When purple plague (AuAl2) (space group Fm-3m) (+3% shear strain between [001] and [110]) is calculated with GGA-PBEsol, the N(E) within ~0.2 eV of EF is 0.304 states/eV per atom, the ⟨vF⟩ is 10.71 10⁵ m/s, the strain-induced change in total energy is 2.092 meV per atom and the tangential stress is 1.386 GPa.

When tungsten (-1.5% uniaxial strain along [111]) is calculated with GGA-PBEsol, the N(E) within ~0.2 eV of EF is 0.458 states/eV per atom, the ⟨vF⟩ is 8.125 10⁵ m/s, the strain-induced change in total energy is 5.407 meV per atom and the σ_uniaxial (tensile > 0) is -6.734 GPa.

We ran LDA on tetragonal bismuth oxytelluride (space group I4/mmm) (+1.6% biaxial strain in the (100) plane) and found that its N(E) within ~0.2 eV of EF is 0.070 states/eV per atom.

When cubic PdCu4Ag (space group F-43m) is calculated with rVV10, the N(E) within ~0.2 eV of EF is 0.399 states/eV per atom.